Q: What does WC give for BaIr2Ni in R3m?
A: The density of electronic states g(E) within roughly 0.2 eV on either side of the Fermi level is 1.003 states/eV per atom and the mean Fermi velocity ⟨vF⟩ is 1.120 10⁵ m/s.